- diamond (carbon), C_i-Mg_C, charge -1, C1 but nearly Cs symmetry, local vibrational mode: the 2nd highest of 2 found about its light atoms, mostly of atoms other than the defect's C: HSE06 at r2SCAN's lattice mode frequency (harmonic) 1628 cm⁻¹
- CpH adsorbed on Al-terminated D023-ZrAl3(110): detailed balance with unit sticking on rev-vdW-DF2 (remark: this method missed its lab check on binding energies) desorption rate constant at 200 °C, log10(k/s⁻¹) 5.3, desorption rate constant at 300 °C, log10(k/s⁻¹) 7.4, desorption rate constant at 400 °C, log10(k/s⁻¹) 8.8
- 2H-MoS2:Ta (P63/mmc, [Ta] = 5.8×10²⁰ cm⁻³, 3.12% of Mo sites), bulk layered crystal, periodic array of neutral dopants, at the undoped r2SCAN+rVV10 lattice, no spin-orbit coupling: LAK on r2SCAN+rVV10 geometries (remark: not checked against measurements) band velocity renormalization v/v_undoped at the Fermi surface (corrected for Brillouin-zone folding) 0.98, spectral weight retained by the unfolded band at EF 84 %, tantalum admixture in the band at the Fermi energy 4.1 %, pre-doping band weight on the replaced atom at EF 2.1 %
- gaseous HfF3, name: hafnium trifluoride: binary-encounter-Bethe (BEB) theory on G0W0 levels//ωB97X-D3(BJ) (remark: not checked against measurements) electron-impact TICS at 10 eV 0.232 Å², electron-impact TICS at 12 eV 0.476 Å², electron-impact TICS at 15 eV 0.763 Å², electron-impact TICS at 20 eV 2.12 Å², electron-impact TICS at 30 eV 4.31 Å², electron-impact TICS at 50 eV 6.44 Å²
- amorphous Al2O3 capped with amorphous ZrO2, O atom (bonded to 3 Zr at 2.12 to 2.21 Å; 1.9 Å from the defect's centre; 3.3 Å into the amorphous ZrO2 from the interface) at an O vacancy (charge 0; 4.2 Å into the amorphous ZrO2 from the interface) in a stack: HSE06 ΔSCF (remark: atoms' shifts narrowly missed their lab check; one small model of the interface; includes a wider rearrangement of the stack) O 1s binding energy shift relative to the average inside the defect-free amorphous ZrO2 -0.68 eV
- wurtzite AlN [P63mc], Mg on Al's site, net spin 1 μB at charge 0 and 0 μB at charge -1: r2SCAN (remark: such values missed their lab check) effective phonon frequency ħΩ for charge state 0 in the 0/-1 configuration coordinate diagram 45 meV, ΔE_rel at q = -1, initial geometry q = 0 0.51 eV, Huang–Rhys factor S for relaxation in charge state -1 from the geometry of charge state 0 6.5, effective phonon frequency ħΩ for charge state -1 in the 0/-1 configuration coordinate diagram 65 meV, FWHM at 0 K of the luminescence from electron capture by a centre of charge 0 0.52 eV
- a-InGaZnO (In:Ga:Zn = 10:1:1), Ga atom (bonded to 5 O; 3.78 Å from the defect) at an O vacancy holding one H (charge +1; as H on metal; the missing O was bonded to 4 In; nearest metals In at 2.0 Å, In at 2.5 Å, In at 2.6 Å, In at 3.4 Å and In at 4.2 Å): HSE06 on r2SCAN geometries (remark: such values missed their lab check; a learned potential made the glass) nuclear quadrupole coupling constant C_Q of ⁷¹Ga 24.9 MHz
- near-interface N vacancy complexed with 2 F atoms at Al2O3/GaN(0001), 0.9 Å into the GaN from interface 2, the N face, (000-1), of GaN against Al2O3: r2SCAN (remark: one site in one model; includes a wider rearrangement of the stack; its depth differs with its charge; not checked against measurements) reaction energy ΔE of passivation by atom exchange with F2 molecules, for a Fermi level in the middle of the GaN band gap (ΔE < 0 if exothermic) -7.71 eV, passivation reaction energy (negative if exothermic) from 2 HF, releasing H2 (Fermi level at mid-gap of GaN) -2.08 eV